Calculated properties

We ran DFT (PBEsol) on ordered Ga0.25Al0.75P0.75Sb0.25 (#160) and found that its K0 is 75 GPa.
We ran HISS on RuCrTa2 (#123) and found that its K0 is 276 GPa.
When PtCu6Ge (P-6m2) is calculated with SevenNet-l3i5 (machine-learned potential), the K0 is 153 GPa.
We ran r2SCAN meta-GGA on Sc3In3TiSe8 (R-3m) and found that its K0 is 38 GPa.
When Lu2Sr3O5Te (#123) is calculated with DFT (PBEsol), the K0 is 83 GPa.
When Ag2Cs3I (#123) is calculated with r2SCAN meta-GGA, the K0 is 10 GPa.
When Ga3Ti5 (#65) is calculated with PET-OMAD-S (machine-learned potential), the K0 is 117 GPa.
When GaYCO (#166) is calculated with DFT (PBEsol), the K0 is 156 GPa.
We ran r2SCAN meta-GGA on RuNi3Cu4 (Cmm2) and found that its K0 is 190 GPa.
When AlCo2Ta2Sb (#122) is calculated with SevenNet-0 (machine-learned potential), the K0 is 170 GPa.
We ran DFT-LDA on AlMnNb (#194) and found that its K0 is 170 GPa.
When MgCdS2 (P-4m2) is calculated with HSE06 hybrid DFT, the K0 is 60 GPa.
When RaO (#186) is calculated with GAM, the K0 is 42 GPa.
We ran DFT (PBEsol) on ordered Ba0.5Sr0.5Te (#123) and found that its K0 is 34 GPa.
We ran r2SCAN meta-GGA on Hg2SiSe4 (#121) (on the lattice of Hg2SiS4) and found that its K0 is 55 GPa.
We ran rVV10 on PPbF7 (#2) and found that its K0 is 37 GPa.